GGA-PBEsol gives the GaNi4Fe3 (100) surface (I4/mmm) (d_slab = 5.3 Å) an average nearest-neighbour interatomic distance of 2.443 Å, a film thickness t from the outermost nuclear positions of 3.781 Å and a minimum atomic pair distance r_min of 2.415 Å.

BLYP predicts that the Al3Ag4 (001) surface (I4/mmm) (d_slab = 13.9 Å) has a work function φ of 3.93 eV.